[DFT-HSE06] KMg4Sb3 in P4/mmm, tetragonal: me* = 0.38 m0
[BEEF-vdW] sodium digermanate in C2/m, monoclinic: me* = 0.35 m0
[SCAN] Cd4Te3Se in P-43m, cubic: me* = 0.08 m0
[DFT-PBEsol] KNa2P in Pmmn, orthorhombic (remark: doubtful: the gap is so narrow that the bands may be inverted): me* = 0.09 m0